Task: estimate the B2GP-PLYP-D3(BJ)//ωB97X-D3(BJ) result for the gas-phase dissociation W(tBu)F5 → WF5 + tBu (remark: not checked against measurements).
Answer: bond dissociation energy at 0 K 1.88 eV

Task: estimate the RPBE//rev-vdW-DF2 result for the surface reaction NH3* → NH2* + H* over Ir(111) in the presence of 3.1 adsorbed acac groups per nm² (1.61 nm² cell, acac: acetylacetonate) (remark: the layer has a lower arrangement that the search missed; the layer rearranges into a lower form than its reference; the search may have missed a lower arrangement of the layer).
Answer: energy of the transition state relative to the gas-phase reactant 1.47 eV

Task: estimate the r2SCAN ΔSCF on r2SCAN+rVV10 geometries result for (2×1)-reconstructed Si0.5Ge0.5(100) with each dimer atom capped by a single Cl (remark: one random arrangement of the alloy).
Answer: core-level Si 2p3/2 binding energy (interior line, about 6 Å deep, from the vacuum level, calibrated to one measured line) 105.31 eV

Task: estimate the LAK on r2SCAN geometries result for an H atom (of a hydroxyl; nearest O at 0.985 and 1.76 Å; its O has In at 2.06 Å (which has 6 O), In at 2.17 Å (6 O)) at interstitial H (charge -1; as a hydroxyl; nearest metals In at 2.5 Å, In at 2.6 Å, In at 2.6 Å, Ga at 2.9 Å and In at 3.0 Å) in amorphous phase of In-Ga-Zn-O with 1:2:1 cation stoichiometry (remark: such values missed their lab check, which had only other elements; a learned potential made the glass; it may ionize in a larger cell; metals trap two of the electrons, and in HSE06 such forms are almost never as stable as charge +1; includes a lasting rearrangement of the glass).
Answer: quadrupole coupling C_Q of ²H 0.228 MHz and field-gradient asymmetry η 0.10

Task: estimate the PBE0-D3(BJ)//ωB97X-D3(BJ) result for the gas-phase dissociative electron attachment e⁻ + InMe(NEtMe) → InMe⁻ + NEtMe (remark: not checked against measurements).
Answer: thermochemical threshold energy at 0 K 0.80 eV

Task: estimate the PBEsol result for fluorine in an interstitial position in 3C-silicon carbide (F-43m, cubic) (charge +1) (remark: from a small supercell, whose images affect the defect strongly; rough, as an atom is too loosely held to be harmonic).
Answer: stretching force constant between F and C (the nearest C) 9.1 eV/Å², stretching force constant between F and Si (the nearest Si) 15.8 eV/Å², stretching force constant between F and C (the 2nd nearest C) 6.7 eV/Å² and stretching force constant between F and Si (the 2nd to 3rd nearest Si) 3.5 eV/Å²

Q: What does LC-ωPBE-D3(BJ)/SMD//B3LYP-D4 give for the reaction of HF with SiH(GeH3)2(SiH3) in water to give SiHF(GeH3)2 and SiH4 (undissociated molecules at 1 mol/L in pure water, no explicit solvent) (remark: checked against only a few measurements; the continuum hydrates HF too weakly)?
A: The Gibbs energy of reaction at 25 °C is -80.3 kJ/mol.

Q: What does transition-state theory on HSE06-D3(BJ)//r2SCAN+rVV10 give for the reaction N-H* + MoO2Cl2 → N-MoO2Cl* + HCl at a full inhibitor layer of benzenethiol (bound by PhSH + NH2* → C6H5S* + NH3; 3.4 per nm²), less one molecule per cell, on a-Si3N4 surface bearing 4.3 NH2 groups and 4.3 NH groups per nm² (1.16 nm² cell, gas at 10 Pa) (remark: not checked against measurements; its edge-sharing tetrahedra may be unusually reactive; one patch of a glass that a learned potential made; other bonds change too; the slab has a lower form; with estimated vibrations)?
A: The log10 of the net rate per site in s⁻¹, ignoring competing reactions (250 °C) is -0.7, the log10 of the net rate per site in s⁻¹, ignoring competing reactions (400 °C) is -0.5 and the log10 of the net rate per site in s⁻¹, ignoring competing reactions (550 °C) is -0.4.

Q: What does RPBE//rev-vdW-DF2 give for the reaction COH* → OH* + C* on Al-terminated Al3Ta(110) (remark: not checked against measurements)?
A: The reaction energy (each species adsorbed separately) is -1.17 eV.

Task: estimate the harmonic transition-state theory on rev-vdW-DF2 result for scission of surface-bound CCHCH2CCCHCHC into surface-bound CHCCCH2CHC and CHC on Rh(211) (remark: this method missed its lab check on barriers).
Answer: log10 of the forward rate constant in s⁻¹ (200 °C) 0.2, log10 of the forward rate constant in s⁻¹ (300 °C) 2.5, log10 of the forward rate constant in s⁻¹ (400 °C) 4.1 and log10 of the backward rate constant in s⁻¹ (300 °C, per site at unit coverages) -1.4

Q: What does r2SCAN+rVV10 give for the rutile phase of TiO2 ((101) film clamped to the lattice of MoO2, space group P1) (remark: not checked against measurements)?
A: The strain energy relative to the stress-free cell is 103.6 meV per formula unit, the mean in-plane stress (positive if tensile) is 10.8 GPa, the strain imposed on the film's plane through the basal lattice constant (positive if tensile) is 5.76 % and the strain imposed on the film's plane through lattice constant c (positive if tensile) is -5.76 %.

Task: estimate the LDA result for tetragonal P42/nmc Hf0.5Zr0.5O2 with C substituting 3.12% of the cations (stress-free, one quasi-random Zr16Hf15CO64 cell) (remark: not checked against measurements; the tetragonal cell is distorted, and is tetragonal only on average).
Answer: calculated band gap (counting any defect levels) 4.12 eV

Task: estimate the r2SCAN result for cobalt incorporated on the indium sublattice in InN (indium nitride).
Answer: distance from the Co atom to its nearest neighbour, N (charge +2) 1.81 Å, displacement of the Co atom from the lattice site (charge +2) 0.01 Å, distance from the Co atom to its nearest neighbour, N (charge +1) 1.91 Å and displacement of the Co atom from the lattice site (charge +1) 0.02 Å

Q: What does r2SCAN-D4//ωB97X-D3(BJ) give for gaseous Mo(CO)5(N2) (name: pentacarbonyl(dinitrogen)molybdenum) (remark: not checked against measurements)?
A: The adiabatic ionization energy is 8.44 eV, the vertical electron affinity is 0.71 eV, the adiabatic electron affinity (the anion is in loosely held pieces) is 1.29 eV and the anion vertical detachment energy (the anion is in loosely held pieces) is 2.31 eV.

Task: estimate the transition-state theory on HSE06-D3(BJ)//r2SCAN+rVV10 result for the reaction Si-H* + Ru(chd)(CO)3 → Si-Ru(CO)3(chd·H)* (Ru(chd)(CO)3 = tricarbonyl(1,3-cyclohexadiene)ruthenium) on 2×1-reconstructed Si(100) with both atoms of each dimer terminated by one H apiece (1.18 nm² cell, gas at 10 Pa) (remark: r2SCAN+rVV10 missed its lab check on sticking probabilities; the saddle may be that of another motion; with estimated vibrations).
Answer: Arrhenius activation energy of the reaction from the adsorbed state (250 °C) 1.19 eV, log10 of the rate constant of the reaction from the adsorbed state in s⁻¹ (250 °C) 2.0, log10 of the reverse rate constant in s⁻¹ (250 °C) 2.6 and log10 of the forward rate per site in s⁻¹, ignoring the reverse reaction (250 °C) -6.8

Task: estimate the PBE0-D3(BJ) on r2SCAN+rVV10 geometries result for one NO molecule in hydrogenated amorphous carbon with 36 atomic percent hydrogen (simulated as C96H54) (at one cell's lowest site, centred 2.25 Å from the nearest atom of the undisturbed glass, closest contact O to H 2.31 Å) (remark: not checked against measurements; the glass is a bond-switching model; the search can miss sites where the gas takes an electron or reacts).
Answer: solution energy (from the free gas, negative if bound) -0.13 eV

Task: estimate the LDA result for polar orthorhombic (space group No. 29) HfO2 co-substituted with Al (12.5% of cation sites) and Ti (6.25% of cation sites) plus compensating O-site vacancies (3.12% of O sites) (stress-free, one quasi-random Hf26Al4Ti2O62 cell, uniform polarization reversal with the polar and spacer layers swapping roles) (remark: not checked against measurements; the polar phase is strongly distorted).
Answer: switching barrier 37.4 meV per formula unit, energy of the reversed state relative to the start, with the dopants left in place 7.3 meV per formula unit and spontaneous polarization (half the charge switched along c) 46.1 μC/cm²

Q: What does r2SCAN-D4//ωB97X-D3(BJ) give for the gas-phase dissociation AlCl3(thf) → AlCl3 + THF (thf: tetrahydrofuran) (remark: not checked against measurements)?
A: The bond dissociation energy at 0 K is 1.59 eV.

Task: estimate the ωB97M-V/SMD//B3LYP-D4 result for Si–O bond cleavage in Si(OSiH3)3-OH (SiO2 cluster model) by HO2⁻ in aqueous solution with the anion's O–O bond left intact (3 further explicit waters, etchant at 1 mol/L, associative path) (remark: this method missed its lab check; the change with temperature is unreliable).
Answer: Gibbs energy barrier at 80 °C (largest rise from the reactants or any minimum reached first) 75.9 kJ/mol and log10 of the Eyring rate per bond in s⁻¹ (80 °C, 1 mol/L of etchant) 1.6

Task: estimate the r2SCAN+rVV10 result for the reaction O-H* + TiCl4 → O-TiCl3* + HCl (first ligand exchange) on hydroxylated wurtzite ZnO(10-10), with 3.0 terminal OH, 3.0 bridging OH and 3.0 H2O per nm² (1.34 nm² cell) (remark: this method missed its lab check on barriers; a lower path may exist; other bonds change too).
Answer: activation barrier (from the adsorbed state) 0.91 eV, transition-state energy (relative to the separated reactants) -0.72 eV, reverse barrier (from the adsorbed products) 0.75 eV and overall barrier (largest rise from any state to a later one, desorption included) 0.91 eV

Task: estimate the harmonic transition-state theory on r2SCAN+rVV10//rev-vdW-DF2 result for the reaction BC* → B* + C* on Ru(10-15) (remark: the same calculation in rev-vdW-DF2 missed its lab check on barriers).
Answer: log10 of the forward rate constant in s⁻¹ (200 °C) 1.6, log10 of the forward rate constant in s⁻¹ (300 °C) 3.5, log10 of the forward rate constant in s⁻¹ (400 °C) 4.9 and log10 of the backward rate constant in s⁻¹ (300 °C, per site at unit coverages) 1.6

Q: What does r2SCAN+rVV10 give for the reaction [C6H5N]H* + Mo(NMe2)4 → [C6H5N]Mo(NMe2)3* + HNMe2 (Mo(NMe2)4 = tetrakis(dimethylamido)molybdenum) at a full inhibitor layer of aniline (bound by aniline → C6H6N* + ½ H2; 2.6 per nm²), less one molecule per cell, on clean Mo(110) surface (1.54 nm² cell) (remark: not checked against measurements; an unconfirmed saddle; its electronic state is in doubt)?
A: The activation barrier (from the adsorbed state) is 0.26 eV.

Q: What does r2SCAN-D4//ωB97X-D3(BJ) give for the electron-induced dipolar dissociation of gaseous TaO2(OH) into O⁻ and TaO(OH)⁺ (remark: not checked against measurements)?
A: The thermochemical threshold energy at 0 K is 12.80 eV.

Task: estimate the r2SCAN-D4//ωB97X-D3(BJ) result for gaseous Mo(OH)2⁻ (quartet, anion of: dihydroxomolybdenum).
Answer: electronic energy of the sextet relative to the quartet 0.04 eV

Task: estimate the r2SCAN+rVV10 result for polar orthorhombic (space group No. 29) Hf0.5Zr0.5O2 co-substituted with Al (6.25% of cation sites) and Ge (3.12% of cation sites) plus compensating O-site vacancies (1.56% of O sites) (stress-free, one quasi-random Zr15Hf14Al2GeO63 cell, single domain, axis 1 the long one and 3 along the polarization as counted from fluorite) (remark: not checked against measurements).
Answer: piezoelectric constant e33 -1.67 C/m², piezoelectric constant e31 -2.18 C/m², piezoelectric constant e32 -1.83 C/m², piezoelectric constant e15 -0.34 C/m² and piezoelectric constant e24 0.90 C/m²

Q: What does r2SCAN-D4/SMD//B3LYP-D4 give for Si-O cleavage by HF(aq) in Si(SiH3)3-OH (cluster model of Si) (3 further explicit waters, etchant at 1 mol/L, associative path) (remark: this method missed its lab check; the change with temperature is unreliable)?
A: The log10 of the Eyring rate per bond in s⁻¹ (80 °C, 1 mol/L of etchant) is 2.1.

Q: What does HSE06 ΔSCF on r2SCAN+rVV10 geometries give for an O atom (in C6H19AlHfN3O2; bonded to Al and Hf) of the adsorbed product of the step Al-O-H* + Hf(NMe2)4 → Al-O-Hf(NMe2)3* + HNMe2 (earlier: AlMe3 monomer binds at O-H and loses Me as CH4, then H2O replaces the grafted group's Me with OH, releasing CH4 (twice)) on α-cristobalite SiO2(101) with 4.9 Q³ silanols/nm² (coverage 0.61 per nm²) (remark: its lab check passed, but had no case like this; the product may have lower forms)?
A: The core-level O 1s binding energy (from the vacuum level of the adsorbate-free surface, calibrated to one measured line) is 535.97 eV and the core-level O 1s binding-energy shift (relative to the substrate's own line) is -1.98 eV.

Task: estimate the r2SCAN+rVV10 result for the reaction Hf* + 4 F* + 2 Hacnac(g) → Hf vacancy + HfF2(acnac)2(g) + 2 HF(g) (acnac = 4-iminopent-2-en-2-olate) at a top Hf atom (originally bonded to already come out onto the surface, 6.3 Å from its site, and has 6 F) on HfO2(-111) (monoclinic, fluorinated surface, 18.3 F/nm²) (in a rebuilt form of the surface, 1.31 nm² cell) (remark: this method missed its lab check on which materials etch; the surface has many rebuilt forms, and lower ones may exist; the surface is metastable, as it has a lower form).
Answer: overall reaction energy per atom removed 2.60 eV

Q: What does LAK on r2SCAN geometries give for an O atom (bonded to 3 Ga; 2.68 Å from the defect) at an O vacancy holding one H (charge -1; as H on metal; the missing O was bonded to 1 In, 1 Ga and 2 Zn; nearest metals Ga at 1.9 Å, Zn at 2.0 Å, In at 2.2 Å, Zn at 2.7 Å and Ga at 3.5 Å) in low-density amorphous structure of InGaZnO4 at 5.53 grams per cubic centimetre (remark: such values missed their lab check; a learned potential made the glass; it may ionize in a larger cell; metals trap two of the electrons, and in HSE06 such forms are almost never as stable as charge +1)?
A: The quadrupole coupling C_Q of ¹⁷O is 4.81 MHz.

Q: What does PBEsol give for atomic Cl_ads on the (111) face of Ag (silver) (Fm-3m, cubic) (unreconstructed, with the B step (close-packed, with a triangular microfacet), on the vicinal (332) surface with terraces 13.2 Å wide, one Cl per 8.6 Å of step, with Cl at the step, bonded to 1 Ag of the step's edge and 1 Ag of the terrace)?
A: The height above the unrelaxed step edge is 0.14 Å, the offset from the unrelaxed step edge towards the lower terrace is 2.40 Å and the shortest Cl-Ag distance is 2.49 Å.

Task: estimate the rev-vdW-DF2//r2SCAN+rVV10 result for the reaction Mg* + Cl* + C2H6(g) → Mg(C2H5)* + HCl(g) at a top Mg atom (originally bonded to 5 Cl) on (10-14) facet of MgCl2 (1.56 nm² cell) (remark: not checked against measurements).
Answer: reaction energy of the ligand's uptake 2.78 eV

Task: estimate the B2GP-PLYP-D3(BJ)//ωB97X-D3(BJ) result for the gas-phase ion-pair formation e⁻ + TeO2 → TeO⁺ + O⁻ + e⁻ (remark: not checked against measurements).
Answer: thermochemical threshold energy at 0 K 11.54 eV